* bare Cu(111) surface, reaction [C2F3O2]* + Hf(NMe2)4 → NMe2* + [C2F3O2]Hf(NMe2)3* (Hf(NMe2)4 = tetrakis(dimethylamido)hafnium) at a full inhibitor layer of CF3COOH (bound by CF3COOH → C2O2F3* + ½ H2; 6.1 per nm²), 1.48 nm² periodic slab, gas held at 10 Pa: transition-state theory on r2SCAN+rVV10 (remark: not checked against measurements; a lower path may exist; from a constrained structure, not a true saddle; the adsorbed precursor is ionized, so this holds only at about one per cell; the final products' energy is unknown; with estimated vibrations) log10 of the site-normalised net rate (s⁻¹) at 150 °C, parallel reactions not considered -50.6, log10 of the site-normalised net rate (s⁻¹) at 250 °C, parallel reactions not considered -42.0, log10 of the site-normalised net rate (s⁻¹) at 350 °C, parallel reactions not considered -36.1
* β-Si3N4(0001) with 6.0 F and 6.0 NH per nm², recoil ejection of H from the surface, kick along the outward normal to the H atom, which has 1 H-N bond to the surface and lies 0.45 Å below the highest atom, 1.50 nm² cell at 0 K: PBEsol on r2SCAN geometries (remark: not checked against measurements) rigid dissociation energy for loss of neutral H (no atoms relaxed) 5.14 eV
* gaseous SiBr2I, name: dibromoiodosilyl radical: CCSD(T)//ωB97X-D3(BJ) (remark: not checked against measurements) ionization energy without geometry relaxation 8.36 eV, electron affinity at the fixed neutral geometry 2.23 eV, electron affinity (adiabatic) 3.18 eV, vertical detachment energy of the anion 3.77 eV
* gaseous Si(OMe)2(OEt), name: ethoxodimethoxosilicon: PBE0-D3(BJ)//ωB97X-D3(BJ) (remark: not checked against measurements) ionization energy without geometry relaxation 7.59 eV, adiabatic IE 6.07 eV, electron affinity at the fixed neutral geometry 0.41 eV, electron affinity (adiabatic) 1.31 eV, vertical detachment energy of the anion 2.18 eV
* gas-phase DEA reaction e⁻ + PdCl → Pd⁻ + Cl: CCSD(T)//ωB97X-D3(BJ) (remark: not checked against measurements) thermochemical threshold at 0 K 2.31 eV
* atomic Ir adsorbed on Ir(211): rev-vdW-DF2 sum of net atomic Bader charges over the adsorbate -0.06 e, ΔWF on adsorption, 1.09 nm² per adsorbate -0.12 eV, highest-frequency harmonic mode of the adsorbate 152 cm^-1
* monoclinic ZrO2(-111) hydroxylated to 4.5 bridged OH groups/nm², C atom (bonded to 2 C and O) of intact adsorbed hexafluoroacetylacetone (enol), θ = 0.75 nm⁻²: PBEsol ΔSCF on r2SCAN+rVV10 geometries (remark: not checked against measurements; at best metastable, as a reacted form is lower; a bond of the surface opens) C 1s ΔBE (ref. C in gas-phase hfacH, bonded to O and 2 C, bonds to non-H atoms 1.23, 1.43 and 1.54 Å) -2.49 eV
* neutral aqueous hydrolysis of Si(OSiH3)F2–OSiH3 (a cluster mimicking SiO2) at the Si–O bond, extra explicit H2O: 3, medium: pure water, path: associative, not the lowest found: ωB97M-V/SMD//B3LYP-D4 (remark: this method missed its lab check) Gibbs energy of activation at 25 °C taken as the largest increase from the reactants or any preceding minimum 45.4 kJ mol⁻¹